Calculated properties

crystal	space group	case	theory	remark	result
amorphous Ga-Zn oxide (Ga:Zn = 1:1)	-	O atom (bonded to 2 Ga and 1 Zn; 2.96 Å from the defect) at an O vacancy holding one H (charge -1; as H on metal; the missing O was bonded to 1 Ga and 3 Zn; nearest metals Ga at 1.8 Å, Zn at 2.6 Å, Zn at 2.6 Å, Zn at 2.7 Å and Ga at 2.8 Å)	HSE06 on r²SCAN geometries	such values missed their lab check; a learned potential made the glass; metals trap two of the electrons; includes a lasting rearrangement of the glass	electric quadrupole coupling constant C_Q of the O-17 nucleus 6.11 MHz
Al₂O₃ on (0001) Al₀.₂₅Ga₀.₇₅N	-	N atom (bonded to 2 Al at 1.89 to 1.90 Å and 2 Ga at 1.96 to 1.97 Å; 3.2 Å from the defect's centre; 4.1 Å into the Al0.25Ga0.75N from the interface at the Ga face (0001) of Al0.25Ga0.75N) at an N vacancy (charge 0; spin moment 1 μB; 4.0 Å into the Al0.25Ga0.75N from the interface at the Ga face (0001) of Al0.25Ga0.75N) in a stack	PBEsol ΔSCF on HSE06 geometries	atoms' shifts narrowly missed their lab check; one small model of the interface; the glass has partly ordered	initial-state N 1s binding energy shift relative to the same atom in the defect-free structure 0.00 eV; final-state (screening) contribution to the N 1s binding energy shift relative to the same atom in the defect-free structure -0.20 eV
amorphous In-Ga-Zn-O (In:Ga:Zn = 3:2:1)	-	O atom (bonded to 1 In and 2 Ga; 2.12 Å from the defect) at an O vacancy (charge 0; the missing O was bonded to 1 In, 1 Ga and 2 Zn; nearest metals Ga at 1.7 Å, Zn at 2.0 Å, In at 2.4 Å, Zn at 2.5 Å and Ga at 3.2 Å)	DFT-r2SCAN	not checked against measurements; a learned potential made the glass; with the core hole its sign may differ	initial-state O 1s core-level shift (CLS) from the mean O binding energy in the defect-free film -0.02 eV; initial-state contribution to the O 1s binding energy shift, referenced to the same atom with no defect present -0.12 eV
zinc-blende ZnS	-	vanadium-on-zinc substitution, net magnetization 2 μB (q = +1), 3 μB (q = 0)	DFT-r2SCAN	such barriers missed their lab check, and real ones can be far lower	activation barrier for capture of an electron at charge +1, Marcus model 0.35 eV; classical hole capture barrier at charge 0 from the configuration coordinate diagram 0.71 eV; hole capture barrier from Marcus theory (initial charge state 0) 0.66 eV
(010)-oriented monoclinic HfO₂ between two (001)-oriented TiN electrodes	-	N atom (bonded to 1 N at 1.40 Å and 4 Ti at 1.99 to 2.13 Å; 2.5 Å from the defect's centre; 0.3 Å into the electrode from the electrode's outer plane) at interstitial O (2.3 Å into the electrode from the electrode's outer plane) in a stack	PBEsol ΔSCF on r²SCAN geometries	atoms' shifts narrowly missed their lab check; one small model of the interface; the stack has a lower, rebuilt form; includes a wider rearrangement of the stack; atoms move off their sites	defect-induced shift in the N 1s binding energy of the same atom 0.95 eV; initial-state N 1s binding energy shift relative to the same atom in the defect-free structure 0.66 eV; final-state (screening) contribution to the N 1s binding energy shift relative to the same atom in the defect-free structure 0.29 eV
V_O defect in the interface region of a-La₂O₃ on a-HfO₂	-	5.7 Å from interface 1 on the amorphous La₂O₃ side, bonded to 4 La atoms, E_F at the valence-band top of amorphous La₂O₃, relative to molecular O₂	DFT-HSE06	one site in one model; not converged with the cell's size; not checked against measurements	ΔH_f (q = -1) 10.33 eV
Al(CH₃)₂ClF(ads) → Al(CH₃)₂F(ads) + Cl(ads) on Al-terminated D023-ZrAl₃(110)	-	-	optB88-vdW//rev-vdW-DF2	the same calculation in rev-vdW-DF2 missed its lab check; the barrier may be too low, as DFT didn't follow the whole path	transition-state energy relative to the adsorbed reactant 0.56 eV
gaseous Hf(iPr)Cl3	-	name: trichloro(isopropyl)hafnium	G0W0@ωB97X-D3(BJ)//ωB97X-D3(BJ)	not checked against measurements	binding energy of occupied level 7 counted down from the HOMO, degenerate levels counted once 13.2 eV; binding energy of occupied level 8 counted down from the HOMO, degenerate levels counted once 13.8 eV; binding energy of occupied level 9 counted down from the HOMO, degenerate levels counted once 14.0 eV; binding energy of occupied level 10 counted down from the HOMO, degenerate levels counted once 14.5 eV; binding energy of occupied level 11 counted down from the HOMO, degenerate levels counted once 15.3 eV; binding energy of occupied level 12 counted down from the HOMO, degenerate levels counted once 15.8 eV
amorphous Ga-Zn oxide (Ga:Zn = 1:5)	-	60 Zn atoms, defect-free, quenched sample 3	DFT-r2SCAN	not checked against measurements; a learned potential made the glass	one-sigma scatter of initial-state 1s BE shifts among Zn atoms 0.35 eV; minimum initial-state Zn 1s binding energy shift relative to the mean -0.76 eV; highest Zn 1s binding energy shift from the atoms' average in the initial-state approximation 1.10 eV
amorphous In-Ga oxide (In:Ga = 1:5)	-	O atom (bonded to 3 Ga; 2.78 Å from the defect) at an O vacancy (charge +2; the missing O was bonded to 3 Ga; nearest metals Ga at 1.8 Å, Ga at 2.3 Å, Ga at 2.4 Å, Ga at 2.5 Å and In at 3.5 Å)	DFT-r2SCAN	not checked against measurements; a learned potential made the glass; without the cell's charged background, about 0.2 eV higher per unit of positive charge; with the core hole its sign may differ	initial-state O 1s core-level shift (CLS) from the mean O binding energy in the defect-free film 0.33 eV; initial-state contribution to the O 1s binding energy shift, referenced to the same atom with no defect present 0.33 eV
tetragonal SrTiO3	I4/mcm	Au on Ti's site, charge -3, atom: Ti with 6 O at 1.75 to 2.10 Å, 4.6 Å from the defect	PBEsol ΔSCF on r²SCAN geometries	such values missed their lab check, which had only other elements; less sure, as charge may have moved towards the hole	ΔE_B(Ti 2p) relative to the perfect crystal -0.48 eV
Aurivillius-phase SrBi2Ta2O9	Cmc21	interstitial N, with the pure elements as reservoirs	DFT-HSE06	a lower state may be missing; an unsure finite-size correction; not checked against measurements	formation energy at the VBM for charge state +5 -6.36 eV
WN	Pm-3m	dissolved Y, rich limits set by the pure elements or spontaneous vacancies, ignoring other compounds	RPBE on r²SCAN geometries	not checked against measurements	activation energy for interstitial diffusion at equilibrium under W-rich conditions, referenced to the most stable site 6.17 eV; activation energy for interstitial diffusion at equilibrium under N-rich conditions, referenced to the most stable site 6.23 eV
intact Ga–O bond close to the Al₂SiO₅/GaN(0001) interface	-	0.1 Å into the amorphous Al2SiO5 from interface 1, the Ga face, (0001), of GaN against Al2SiO5, total charge 0, reaction: Ga-O + H2 → Ga-H + H-O	DFT-r2SCAN	one path at one site in one model; the products have a lower arrangement; not checked against measurements	back-reaction barrier, E_b,rev 0.24 eV; ΔE_rxn 0.97 eV
wurtzite GaN	P63mc	Ca on Ga's site, charge 0, spin 1/2, about Cs symmetry, nucleus: Ga with 4 N at 1.93 to 1.96 Å, 1.96 Å from the atom with the most spin, mean of 2 alike	PBEsol on HSE06 geometries	-	⁶⁹Ga nuclear quadrupole coupling eQV_zz/h 13.4 MHz; Voronoi atomic spin population ρ -0.002 electrons
adsorbed zinc cluster of 3 atoms on clean RuAl(110)	-	lowest-energy isomer identified, without surface reaction	DFT-PBEsol	the same calculation in r2SCAN+rVV10 missed its lab check	cluster binding energy per atom vs. separated adatoms on the surface (positive = bound) 0.16 eV; E_(N−1) + E_1 − E_N (adsorbed clusters and isolated adatom) 0.26 eV; energy per metal atom referenced to the bulk phase of the metal -0.52 eV; average energy per atom needed to remove all atoms of the cluster from the surface to vacuum as free atoms 2.10 eV
HfO2	Pca21	Ta on Hf's site next to interstitial H, in its lowest form at each charge	DD-r²SCAN	the supercell may bias an open shell's anisotropy; not checked against measurements	dE_f/dε_∥ ((001) biaxial strain, tension positive, charge state -1, E_F = E_VBM) 49 meV/%; formation energy strain slope, uniaxial tension ∥ [100], q = -1, E_F − E_VBM = 0 44 meV/%
indium zinc oxide (amorphous, 1 In per 3 Zn)	-	In atom (bonded to 5 O; 3.89 Å from the defect) at an O vacancy (charge 0; the missing O was bonded to 4 Zn; nearest metals Zn at 1.2 Å, Zn at 1.5 Å, Zn at 2.6 Å, Zn at 3.0 Å and Zn at 3.0 Å)	LAK on r²SCAN geometries	such values missed their lab check, which had only other elements; a learned potential made the glass; it may ionize in a larger cell; includes a lasting rearrangement of the glass	¹¹⁵In quadrupolar coupling constant C_Q 143 MHz
elemental silicon	-	complex formed by tellurium on a lattice site and a fluorine interstitial defect, charge 0, spin 1/2, about C3v symmetry, nucleus: Si with 1 F at 1.72 Å, 3 Si at 2.36 Å and 1 Te at 2.90 Å, 4.5 Å from the atom with the most spin	DFT-HSE06	the cell is far too small for this state; sensitive to the k-mesh	Voronoi atomic spin population ρ 0.005 electrons; l = 0 projected spin population in the atom's PAW sphere 0.003 electrons
amorphous In-Ga-Zn-O (In:Ga:Zn = 10:1:1)	-	In atom (bonded to 6 O at 2.08 to 2.34 Å), defect-free, melt-quenched sample 6	DFT-r2SCAN	such values missed their lab check, which had only other elements; a learned potential made the glass	¹¹⁵In quadrupolar coupling constant C_Q -219 MHz; EFG asymmetry parameter η 0.70
Ce-alloyed polar Pca2₁ ZrO₂ with Ce on 12.5% of cation sites	-	ε = +2% (biaxial), (111) film, Zr₂₈Ce₄O₆₄ SQS supercell, uniform P reversal, oxygen moving across the cation planes via a Pbcm structure	DFT-PBEsol	not checked against measurements	switching barrier E_b 148.2 meV per formula unit; energy of the switched state relative to the initial state, with the dopant sites unchanged -6.2 meV per formula unit; ferroelectric polarization P_s along c, half of the total reversal 2P_s 75.1 μC cm⁻²
one hydrogen atom incorporated on the nickel sublattice of NiAl at 1.4 Å below the aluminum-terminated (100) face	-	H at the side of the vacancy, vacancy formation included	rev-vdW-DF2	metastable, as the impurity lies lower away from the site	perpendicular height of hydrogen measured from the outermost atoms of the clean surface -1.34 Å; off-site displacement of H 1.22 Å; nearest-neighbor H–Ni distance 1.57 Å; Bader charge on H -0.64 e; maximum displacement of the host atoms 0.20 Å
magnesia	-	complex formed by an aluminum-on-magnesium substitution and a nitrogen-on-oxygen substitution, charge-state-specific ground-state geometry	DFT-r2SCAN	not checked against measurements	relaxation volume ΔV_rel of the 0 charge state -0.9 Å³; minimum dE_f/dε over defect orientations for biaxial tensile strain in the (001) plane, charge state 0 7 meV/%; maximum dE_f/dε over defect orientations for biaxial tensile strain in the (001) plane, charge state 0 17 meV/%; strain derivative of the defect formation energy for uniaxial stress along [110] (tensile strain positive), charge state 0, minimum over defect orientations 3 meV/%; strain sensitivity of the defect formation energy under [110] uniaxial tensile stress, signed maximum over orientations (q = 0) 8 meV/%
vacancy-compensated Sc-doped rocksalt Zn₀.₆₇Mg₀.₃₃O (Sc on 4.17% and vacancies on 2.08% of all cation sites)	-	no applied stress, one SQS realization with cell contents Zn₂₉Mg₁₆Sc₂O₄₈	r²SCAN+rVV10	-	ECN of Zn 5.9; average length of bonds to Zn 2.122 Å; ECN of Mg 6.0; average length of bonds to Mg 2.105 Å; ECN of Sc 5.9; average length of bonds to Sc 2.110 Å